First-principles data

Q: What does r2SCAN+rVV10 give for RuCp2 adsorbed on bare Ru(0001) (undissociated, 0.99 molecules/nm²) (remark: partly dissociated, with a bond stretched by over 18%; at best metastable, as a reacted form is lower in r2SCAN+rVV10)?
A: The shortest interfacial Ru–Ru bond (adsorbate–surface) is 2.71 Å, the minimum C-Ru distance between adsorbate C and surface Ru is 2.13 Å, the minimum H-Ru distance between adsorbate H and surface Ru is 1.81 Å, the largest Ru-C bond length change upon adsorption is 0.521 Å, the largest C-H bond length change upon adsorption is 0.115 Å and the largest-magnitude change in C-C bond length on adsorption (signed) is 0.056 Å.